[optB88-vdW] TiSnSSe₃ (space group Cm), nanosheet, 2 layers: WF = 6.0 eV
[HSE06+D3(BJ)] ZrVSnSe6 (space group Cm), sheet, 1 layer (remark: doubtful): WF = 6.2 eV
[PBEsol] intermetallic Rh₂NiAl₄ (space group R3̄m), (0001) facet, 13.3 Å film: WF = 4.3 eV
[PBEsol] intermetallic RuRh₄ (space group R3̄m), (101̄1) facet, 9.2 Å film: WF = 4.9 eV
[r2SCAN] intermetallic NiAl₅ (space group P3̄m1), (101̄0) facet, 4.9 Å film: WF = 4.2 eV
[LDA] barium copper bismuth arsenide (BaCuBiAs) (space group P4/nmm), (100) facet, 4.4 Å film (remark: doubtful): WF = 4.2 eV
[HSE06] intermetallic MnAl₃ (space group P4₂/mnm), (100) facet, 9.3 Å film (remark: doubtful): WF = 3.8 eV
[HSE06] Ti₆NO₂ (space group P3̄1m), (112̄0) facet, 10.2 Å film: WF = 3.5 eV
[r2SCAN] intermetallic ScIrGa₂ (space group P2₁/m), (001) facet, 4.8 Å film: WF = 4.1 eV
[HSE06] intermetallic TiVMoCo (space group F4̄3m), (110) facet, 6.3 Å film: WF = 4.6 eV
[PBEsol] HfMnIrRh (space group F-43m), (110) surface, 8.9 Å film: WF = 4.5 eV
[r2SCAN] RuCo3Ni3 (space group R3m), (11-20) surface, 5.0 Å film: WF = 4.4 eV
[PBEsol] Pd2GeSi (space group P21), (100) surface, 4.9 Å film: WF = 4.5 eV
[r2SCAN] intermetallic MgAg₈In₂ (space group C2/m), (100) facet, 21.5 Å film: WF = 4.1 eV
[optPBE-vdW] intermetallic Ba₂Zn (space group I4/mcm), (101) facet, 8.2 Å film: WF = 2.7 eV
[PBEsol] intermetallic SrTiIr (space group P4/nmm), (100) facet, 6.4 Å film: WF = 3.3 eV